DFT results

Compound; Symmetry; Case; Method; Thermoelectric power for 10¹⁹ electrons/cm³ at 900 K in the DOS scattering model [μV K⁻¹]; Thermoelectric power for 10¹⁹ holes/cm³ at 900 K in the DOS scattering model [μV K⁻¹]
Cs2P2S6; Immm; temperature: 900, bands: hse06, doping: 19; Boltzmann transport with scattering in proportion to the density of states (r2SCAN's bands fitted to HSE06's, with spin-orbit coupling); -486; 514